First-principles data

WMoS3O (P1) / DFT-r2SCAN / volume per atom: 16.0 Å3/atom
lanthanum ruthenium phosphide LaRu2P2 (I4/mmm) / PET-OMat-S (machine-learned potential) / volume per atom: 17.8 Å3/atom